Formula	Symmetry	Case	Theory	Remark	Result
AgHg2BSe4	I-4	Au substituting for Ag (AuAg), 1 of 4 replaced	DFT-r2SCAN	-	lattice parameter a 5.820 Å; unit-cell edge length c 11.39 Å; average bond length at the dopant site (4 nearest neighbors) 2.596 Å; volumetric strain based on volume per atom -0.112 %
AgCd2GaSe4(010) surface	Cm	10.4 Å thick layer	TM	doubtful: it includes the strain energy of another functional's geometry	γ_surf 0.26 J/m^2
Ge10SiC	Cm	neutral Si self-interstitial (Si_i), supercell of 36 atoms	AM05	-	N(E) within ~0.4 eV of E_F 0.075 states/eV per atom
RhNiAuIn	F-43m	Cd substituting for Au, 1 in 8	DFT-PBEsol	-	N(E) within ~0.4 eV of E_F 0.583 states/eV per atom